First-principles data

Pb_Si at a single Shockley stacking fault (1SSF) of type (4,2) on (0001) in SiC (space group No. 186) (6H polytype, Zhdanov symbol read towards the Si-terminated face, charge state q = 0) was studied in r2SCAN meta-GGA (remark: not checked against measurements), where its E_seg at the site nearest the fault plane, negative for binding equals 0.059 eV and its ΔE_seg (most favorable site near the fault, negative = segregation favored) equals 0.000 eV.
Sc on Ru's site at the I2 stacking fault on (0001) in Ru (space group P63/mmc) was studied in r2SCAN meta-GGA (remark: not checked against measurements), where its E_seg at the site nearest the fault plane, negative for binding equals -0.600 eV.
In_Cu at the (111) extrinsic stacking fault in Cu (space group No. 225) was studied in r2SCAN meta-GGA (remark: not checked against measurements), where its E_seg at the site nearest the fault plane, negative for binding equals -0.055 eV.